Simulation summary

CrTiCN in Cm, +3.6% biaxial strain in the (001) plane by DFT (PBEsol) -> density of states within about 0.4 eV of the Fermi energy 0.355 states/eV per atom, maximum local spin moment 1.673 μB, half-trace of the in-plane stress tensor (compression negative) 19.36 GPa
Zr$_{2}$Nb$_{4}$C$_{3}$N$_{3}$ in P3m1, +2.4% biaxial strain in the (10-10) plane by WC -> density of states within about 0.4 eV of the Fermi energy 0.326 states/eV per atom
chromium nitride CrN in I4/mmm, +1% biaxial strain in the (001) plane by SCAN (remark: doubtful) -> density of states within about 0.4 eV of the Fermi energy 0.061 states/eV per atom
ordered NbW$_{0.5}$Mo$_{0.5}$O$_{4}$ in C2/m, +2.4% biaxial strain in the (100) plane, other dimensions held by RPBE -> density of states within about 0.4 eV of the Fermi energy 0.451 states/eV per atom, spin polarisation of the electronic states near the Fermi level -7.29 %, maximum local spin moment 1.184 μB